PET-OMat-S+D3(BJ) (machine-learned potential) predicts that PtHgCl₆ (C2/m) (remark: without LO-TO splitting) has a top zone-centre optical mode of 328 cm-1.